The reaction [C5H14NSi]* + Hf(NEtMe)4 → NEtMe* + [C5H14NSi]Hf(NEtMe)3* (Hf(NEtMe)4 = tetrakis(ethylmethylamido)hafnium) at a full inhibitor layer of (dimethylamino)trimethylsilane (bound by SiMe3(NMe2) → SiC5H14N* + ½ H2; 2.0 per nm²) on bare W(110) (1.48 nm² cell, gas at 10 Pa) was studied in transition-state theory on rev-vdW-DF2//r²SCAN+rVV10 (remark: not checked against measurements; from a constrained structure, not a true saddle; its electronic state is in doubt; the final products' energy is unknown; with estimated vibrations), where its log10 of the site-normalized net reaction rate in s⁻¹ at 150 °C, with competing channels neglected equals -29.7, its log10 of the site-normalized net reaction rate in s⁻¹ at 250 °C, with competing channels neglected equals -25.5 and its log10 of the site-normalized net reaction rate in s⁻¹ at 350 °C, with competing channels neglected equals -22.5.